Simulation summary

1. AlN, interstitial Pd atom: r2SCAN Bader charge of the Pd atom (defect charge +4) 0.67 e, Bader charge of the Pd atom (defect charge +3) 0.44 e, Bader charge of the Pd atom (defect charge +2) 0.22 e, Bader charge of the Pd atom (defect charge +1) -0.11 e, Bader charge of the Pd atom (defect charge 0) -0.54 e, Bader charge of the Pd atom (defect charge -2) -0.76 e